SnVF2 [C2/m] by r2SCAN+U+rVV10 -> electronic DOS at the Fermi energy 0.17 per eV per atom
Rb2CuBr3Cl [Immm, No. 71] by r2SCAN+U+rVV10 -> electronic DOS at the Fermi energy 0.14 per eV per atom
Sr2Ag3In6 [P-62m, No. 189] by r2SCAN -> electronic DOS at the Fermi energy 0.34 per eV per atom
Y8SiTe4S3 [R-3m, No. 166] by r2SCAN+rVV10 -> electronic DOS at the Fermi energy 0.40 per eV per atom
Fe3Cu [Cmmm, No. 65] by r2SCAN -> electronic DOS at the Fermi energy 0.45 per eV per atom
Tl5AsTe [P21/m, No. 11] by r2SCAN+rVV10 -> electronic DOS at the Fermi energy 0.17 per eV per atom
TaPd6Ag [P4/mmm, No. 123] by r2SCAN -> electronic DOS at the Fermi energy 0.58 per eV per atom
Y3Ru [Pnma, No. 62] by r2SCAN -> electronic DOS at the Fermi energy 0.65 per eV per atom
ScZn11Al [C2/m] by r2SCAN -> electronic DOS at the Fermi energy 0.23 per eV per atom
Nb4NiB [P4/mcc, No. 124] by r2SCAN -> electronic DOS at the Fermi energy 0.54 per eV per atom
NdFeSi2 [Cmcm, No. 63] by r2SCAN -> electronic DOS at the Fermi energy 0.38 per eV per atom
Y2AuGe [P21/m, No. 11] by r2SCAN -> electronic DOS at the Fermi energy 0.70 per eV per atom
RuV2Te6 [C2/c, No. 15] by r2SCAN+rVV10 -> electronic DOS at the Fermi energy 0.29 per eV per atom
LaRu3Ga2 [P6/mmm, No. 191] by r2SCAN -> electronic DOS at the Fermi energy 0.70 per eV per atom
Mg6ZrSn [Amm2, No. 38] by r2SCAN -> electronic DOS at the Fermi energy 0.42 per eV per atom
SrLaCuSi3 [Fmmm] by r2SCAN -> electronic DOS at the Fermi energy 0.41 per eV per atom
ZrTi2Pt9 [P4/mmm, No. 123] by r2SCAN -> electronic DOS at the Fermi energy 0.17 per eV per atom
Mg6IrZn5 [P2/m, No. 10] by r2SCAN -> electronic DOS at the Fermi energy 0.28 per eV per atom
Fe3Pd4Pt [Pmma] by r2SCAN -> electronic DOS at the Fermi energy 0.43 per eV per atom
VCoSi [P21/m] by r2SCAN -> electronic DOS at the Fermi energy 0.44 per eV per atom
Sc4NiZn2Ga [R-3m, No. 166] by r2SCAN -> electronic DOS at the Fermi energy 0.58 per eV per atom
Y2CuAl [P4/mmm, No. 123] by r2SCAN -> electronic DOS at the Fermi energy 0.65 per eV per atom
Ti2Co [Fd-3m, No. 227] by r2SCAN -> electronic DOS at the Fermi energy 0.93 per eV per atom
Y3Cu3Zn8 [Immm] by r2SCAN -> electronic DOS at the Fermi energy 0.52 per eV per atom